DFT results

Crystal; Space group; Case; Functional; Remark; Surface energy [J/m2]
hexagonal CaMgSi (calcium magnesium silicide); P-6m2; (11-20)-oriented surface, 9.1 Å film; vdW-DF-C09; doubtful: it includes the strain energy of another functional's geometry; 1.1